First-principles data

hydroxylated (101) face of α-cristobalite SiO₂ with 4.9 OH nm⁻² present as single silanols, band of the Hf-O stretch of OH bonded to two Hf (mixed with the skeletal bend at Hf bonded to three Cl and two O; one mode per cell) at the reacting site after the step Hf-O-H* + HfCl4 → Hf-O-HfCl3* + HCl (earlier: HfCl4 binds at O-H and loses Cl as HCl, then H2O replaces the grafted group's Cl with OH, releasing HCl (three times)), 1.6 nm² cell by PBEsol (remark: the product may have lower forms) → mean length of the stretching bonds 2.088 Å